Computed values

According to r²SCAN, W4Ta7Mo5 in P-43m (remark: doubtful) has a refractive index at 193 nm of 1.314.
According to HSE06+BSE, monoclinic SnSi in P2$_{1}$ has a median energy of optical transitions of 2.299 eV.
According to r2SCAN+D3(BJ), the tetragonal ZnSe(101) surface in P4$_{2}$/mnm (t$_{film}$ = 10.4 Å) has a surface energy per unit area of 0.6 J/m^2. As measured, ZnSe (F-43m) has a surface energy of 0.6 J/m² ((110) face, fracture energy, fracture experiments).
At the HSE06 level, a neutral Pt vacancy (site 3 of 6) in Ir2Pt6GeSi7 in Pm (32-atom cell, from the pure elements) (remark: doubtful: it includes the strain energy of another functional's geometry) shows a formation energy E$_{f}$ of 2.1 eV.
According to HISS, tetragonal MnIn in P4/mmm has a net spin moment of 2.2 μB per atom.
According to r2SCAN+rVV10, a neutral Cs monovacancy in tetragonal CsNi$_{2}$F$_{6}$ in I4$_{1}$/amd (periodic cell with 36 atoms) has a density of states N(E) averaged over approximately E$_{F}$ ± 0.4 eV of 0.251 states/eV per atom, a spin polarization around the Fermi energy of 51.77 %, a cell spin magnetic moment of 11 μB and a largest local magnetic moment (spin contribution) of 1.304 μB.
According to AM05, ilmenite-type CuVO$_{3}$ in R$\bar{3}$ has a calculated largest energy gap near the Fermi level of 0.679 eV and a calculated E$_{gap}$ (HOMO-LUMO) of 0.679 eV.
At the r²SCAN level, a neutral Nb-on-Hf antisite (site 2 of 2) in Hf3ZrNb2N6 in P-6m2 (48-atom cell) shows a density of states N(E) averaged over approximately E$_{F}$ ± 0.4 eV of 0.356 states/eV per atom.
At the HSE06 level, the tetragonal ZrTa$_{2}$Si$_{2}$(100) surface in P4/mbm (t$_{film}$ = 10.3 Å) shows a density of states N(E) averaged over approximately E$_{F}$ ± 0.2 eV of 0.506 states/eV per atom.
At the r²SCAN level, monoclinic Zr$_{2}$Ti$_{3}$NbN$_{6}$ in Pm shows a density of states N(E) averaged over approximately E$_{F}$ ± 0.4 eV of 0.387 states/eV per atom.
At the HSE06 level, Mn substituting for Ti in beta-Al2TiO5 in Cmcm (1 in 6) shows a calculated largest energy gap near the Fermi level of 3.522 eV, a calculated E$_{gap}$ (HOMO-LUMO) of 3.522 eV, a cell spin magnetic moment of 3 μB and a largest local magnetic moment (spin contribution) of 2.670 μB.
According to PET-OMat-S (machine-learned potential), substitutional Cr on the Mn site in monoclinic Mn$_{2}$Fe$_{4}$PdNi$_{5}$ in P2/m (substituted fraction x = 1/4) has a substitutional energy of 0.2 eV.
At the GGA-PBEsol level, tetragonal Zr$_{2}$Ti$_{2}$CuAg in P4mm shows a density of states N(E) averaged over approximately E$_{F}$ ± 0.4 eV of 0.924 states/eV per atom, a VRH shear modulus G of 43.87 GPa, a Hill Young's modulus E$_{H}$ of 117.3 GPa, an excess enthalpy over a mechanical mixture of P4/nmm ZrTiAg and P4/nmm ZrTiCu of 8.515 meV per atom, a VRH Poisson's ratio of 0.337 and a polycrystalline longitudinal sound velocity of 5.027 km s⁻¹.
According to r²SCAN, substitutional Bi on the Sn site (site 3 of 3) in monoclinic Sr$_{2}$MgPt$_{2}$Sn$_{3}$ in Cm (substituted fraction x = 1/12) has a density of states N(E) averaged over approximately E$_{F}$ ± 0.4 eV of 0.360 states/eV per atom.
According to r2SCAN+rVV10, hexagonal Mg$_{2}$FeGa$_{3}$ in P6$_{3}$/mmc has a density of states N(E) averaged over approximately E$_{F}$ ± 0.4 eV of 0.354 states/eV per atom, a spin polarization around the Fermi energy of -30.53 % and a largest local magnetic moment (spin contribution) of 2.276 μB.
According to HSE06, substitutional C on the N site in hexagonal HfZrN$_{2}$ in P$\bar{6}$m2 (with 25% carbon) has a density of states N(E) averaged over approximately E$_{F}$ ± 0.4 eV of 0.203 states/eV per atom.